DFT results

Within transition-state theory on optB88-vdW//r²SCAN+rVV10 (no better than guessing on published processes), the initial uptake of MoF6 with no inhibitor on pair of bare Mo(110) and, as its reference, amorphous TiO2 with 4.1 OH/nm² (precursor pressure of 10 Pa) (remark: r2SCAN+rVV10 missed its lab check on sticking probabilities; first steps on ideal surfaces, not a film's selectivity; one patch of a glass that a learned potential made; the limits are for a further step that takes 1 s or no time; this approach missed its lab check on selectivity; uptake on Mo(110) may be too high; uptake on TiO2 may be too high) is found to have a lower bound on the uptake rate on Mo(110) relative to that on TiO2 at 250 °C, as log10 of 1.6, a lower bound on the uptake rate on Mo(110) relative to that on TiO2 at 400 °C, as log10 of 2.1, a log10(uptake rate on Mo(110) / uptake rate on TiO2) at 250 °C, upper limit of 3.0 and a log10(uptake rate on Mo(110) / uptake rate on TiO2) at 400 °C, upper limit of 3.2.